When CH$_3$KN$_2$O (Pbca) is calculated with r2SCAN+rVV10, the electron density-of-states effective mass is 0.73 m_e, the CB effective density of states at 300 K is 1.6e+19 per cm³, the splitting between the lowest and second-lowest conduction bands is 0.40 eV, the hole effective mass m$_h$* is 8.1 m_e, the hole DOS mass m$_{dh}$ is 14 m_e and the N$_v$ at 300 K is 1.3e+21 per cm³.